DFT results

Q: What does r2SCAN meta-GGA give for neutral V_Ta in Mo2Ta in #164 (36-site supercell)?
A: The mean outward shift of the defect site's first shell of neighbours is -0.048 Å and the largest shift of a host atom is 0.063 Å.

Task: estimate the r2SCAN meta-GGA result for a (111)-oriented Rh3Sc surface in #221 (6.7 Å slab).
Answer: work function 4.38 eV

Task: estimate the DFT (PBEsol) result for the (100) surface of CoNiInSb in P21 (14.6 Å film).
Answer: surface energy 0.76 J/m²

Task: estimate the r2SCAN meta-GGA result for CrI3Rb in #12.
Answer: formation energy -1.19 eV per atom

Task: estimate the DFT (PBEsol) result for a (110)-oriented B2 IrSc surface in #221 (9.0 Å slab).
Answer: surface energy 2.02 J/m²

Task: estimate the r2SCAN meta-GGA result for Cu2Ni5 in #12.
Answer: spin polarisation near the Fermi level -67.41 % and largest spin moment on one atom 0.650 μB

Q: What does DFT-LDA give for Ge2O8SnTi in #71 (remark: doubtful: it includes the strain energy of another functional's geometry)?
A: The formation energy is -2.37 eV per atom.

Task: estimate the optB88-vdW result for Se2SnTa in #187.
Answer: density of states within about 0.4 eV of the Fermi level 0.414 states/eV per atom

Q: What does HSE06 hybrid DFT give for a neutral H interstitial in Hg6SeTe5 in Pm (24-atom cell, from the pure elements) (remark: doubtful: it includes the strain energy of another functional's geometry)?
A: The formation energy is 1.21 eV.

Q: What does DFT (PBEsol) give for Co_Al in Cu2Sb-type AlGeMn in #129 (substituted fraction x = 1/8)?
A: The substitution energy is 0.67 eV.

Task: estimate the PET-OMAD-S (machine-learned potential) result for Cd3HgSeTe3 in #8.
Answer: formation energy -0.34 eV per atom

Task: estimate the DFT-LDA result for W2MoSeS3Te2 in Cm (remark: doubtful: it includes the strain energy of another functional's geometry).
Answer: formation energy -0.72 eV per atom